ordered Si0.5Ge0.375Sn0.125 (R3m, #160); hybrid DFT (HSE06); calculated minimum direct band gap: 0.416 eV